{"formula": "Zr3VSe8", "sg": "R-3m", "case": "sheet, 1 layer", "xc": "HSE06+D3(BJ)", "remark": "doubtful: it includes the strain energy of another functional's geometry", "E_form [eV/atom]": -1.15}
{"formula": "cubic VCrIrSi", "sg": "F-43m", "case": "(1 1 0) surface, film thickness 4.1 Å", "xc": "r²SCAN+SOC", "remark": "doubtful", "electronic density of states near the Fermi level (within about 0.2 eV) [states/eV per atom]": 0.605, "maximum local spin moment [μ_B]": 3.109, "maximum absolute m_orb over all atomic sites [μ_B]": 0.040}